Calculations on NbW₂O₈ [Cmmm, orthorhombic] with CHGNet 0.3.0 (machine-learned potential) yield a minimum optical phonon frequency ω_min at the Γ point (imaginary modes negative) of -280.9 cm⁻¹.

Calculations on GaAl₂N₃ [P3m1, trigonal] (P3m1 order with 17% unlike pairs) with r2SCAN (remark: doubtful: it includes the strain energy of another functional's geometry) yield a configurational energy relative to the ordered P3m1 structure containing 33% unlike pairs of 0.186 meV atom⁻¹.